Computed values

According to PBE+U, NaLiCrO4 (Cmcm) (remark: doubtful: it includes the strain energy of another functional's geometry) has a mixing enthalpy with respect to Cmcm Na₂CrO₄ and Cmcm Li₂CrO₄ of -5.497 meV atom⁻¹.